Formula, Space group, Theory, Result
SnCsIBr2, "P4/mmm, no. 123", r2SCAN+rVV10, nearest neighbours (Sn–Br) 2.89 Å; nearest neighbours (Sn–I) 3.09 Å; nearest neighbours (Cs–I) 4.09 Å
Sn3PtMg4, "P4/mmm, no. 123", r2SCAN meta-GGA, nearest neighbours (Mg–Pt) 2.74 Å; nearest neighbours (Mg–Sn) 3.16 Å